PBEsol+D3 predicts that a beta-Ge3N4(0001) slab (6.2 Å slab) has an ionization energy of 6.1 eV.

DFT-PBEsol predicts that a GaInTe5(100) slab (I-4, tetragonal) (15.9 Å slab) has a surface energy of 0.2 J/m².

DFT (LDA) predicts that the (11-20) surface of AlB2-type VB2 (P6/mmm) (4.5 Å film) (remark: doubtful: it includes the strain energy of another functional's geometry) has a surface energy of 4.0 J/m².

revPBE gives a B2 AlRu(110) slab (Pm-3m, cubic) (10.5 Å slab) a density of states within about 0.2 eV of the Fermi level of 0.909 states/eV per atom.

DFT-PBEsol predicts that a neutral missing rubidium atom in AuRbSe (Cmcm, orthorhombic) (+1.6% biaxial strain in the (100) plane, 24-atom supercell) has a mean outward shift of the defect site's first shell of neighbours of -0.052 Å and a largest shift of a host atom of 0.462 Å.

DFT (LDA) predicts that a polar orthorhombic ZrO2(100) slab (8.0 Å slab) has an ionization energy of 7.3 eV.

DFT-PBE predicts that Pb4PtRh (Cmme, orthorhombic) has a density of states within about 0.4 eV of the Fermi level of 0.527 states/eV per atom.

DFT-PBE gives B2NP (R3m, rhombohedral) a volume of 9 Å³ per atom.

DFT-PBE predicts that a Pt3Se4Te2(100) slab (C2/m, monoclinic) (6.7 Å slab) has a work function of 5.3 eV.

DFT (r2SCAN) predicts that a θ-CuAl2(100) slab (9.0 Å slab) has a work function of 4.2 eV.

PBE0@PBE predicts that a nanosheet of Mo4S5SeTe2 (Cm, monoclinic) (1L) (remark: doubtful) has an electron affinity of 3.0 eV.

DFT-PBEsol gives iodine substituting for sulfur (site 1 of 2) in ordered ZnS0.8Te0.2 (I-4m2, tetragonal) (12.5% I doping) a lattice constant a of 3.965 Å, a lattice constant c of 27.97 Å, a mean distance from the doped site to its 4 nearest neighbours of 2.926 Å and a change in volume per atom of 5.579 %.

DFT-PBEsol gives aluminum substituting for yttrium (7-fold site) in LuY2LaO6 (Pm, monoclinic) (1 out of 6) a lattice constant a of 5.975 Å, a lattice constant b of 3.643 Å, a lattice constant c of 6.299 Å, a mean distance from the doped site to its 7 nearest neighbours of 2.367 Å and a change in volume per atom of -0.271 %.

PW91 predicts that the (0001) surface of Pd3Zn (P63/mmc) (4.5 Å film) has a density of states within about 0.2 eV of the Fermi level of 1.015 states/eV per atom.

DFT-PBEsol gives a neutral tungsten-on-tantalum antisite in MoW5NbTa (R3m, rhombohedral) (32-atom supercell, referenced to the pure elements) a formation energy of 0.2 eV.

DFT (LDA) gives GaScO3 (R3c, rhombohedral) a formation energy of -3.0 eV per atom.

In the lab, In2O3 (Ia-3) shows an ionisation energy of 8.15 eV. DFT-PBE predicts that a rhombohedral In2O3(0001) slab (9.7 Å slab) has an ionization energy of 6.5 eV.

DFT-PBE predicts that the (100) surface of TiTaCo2Si2 (Pmn21) (7.3 Å film) has a work function of 4.5 eV.

DFT (LDA) predicts that the (100) surface of NaZnSb (P4/nmm) (11.0 Å film) has a density of states within about 0.2 eV of the Fermi level of 0.086 states/eV per atom.

DFT (r2SCAN) gives InAl2N3 (Cmc2_1, orthorhombic) a volume of 12 Å³ per atom.

DFT-PBE predicts that niobium substituting for hafnium (site 1 of 3) in MoHf3N4 (Pmn2_1, orthorhombic) (8.33% Nb doping) has a density of states within about 0.4 eV of the Fermi level of 0.363 states/eV per atom.

DFT (r2SCAN) predicts that a Zr5CN4(100) slab (C2/m, monoclinic) (9.3 Å slab) has a density of states within about 0.2 eV of the Fermi level of 0.293 states/eV per atom.

HSE06@PBE gives a nanosheet of SnGeS2Se2 (Pm, monoclinic) (1L) (remark: doubtful) an ionization energy of 6.6 eV.

DFT-PBE predicts that an ordered Ga0.8Al0.2P(100) slab (Imm2, orthorhombic) (3.9 Å slab) has an ionization energy of 5.7 eV.